Task: estimate the HSE06 + SOC result for In2AsP (P-4m2).
Answer: intrinsic conductivity normalised by the relaxation time τ at 600 K 0.0012 ×10¹⁸ per Ω m s and intrinsic conductivity normalised by the relaxation time τ at 900 K 0.031 ×10¹⁸ per Ω m s

Q: What does HSE06 + SOC give for Ca4SbPO (I4mm)?
A: The conductivity-to-relaxation-time ratio (undoped, a direction, 900 K) is 0.00012 ×10¹⁸ per Ω m s and the intrinsic c-axis conductivity normalised by the relaxation time τ at 900 K is 2.4e-05 ×10¹⁸ per Ω m s.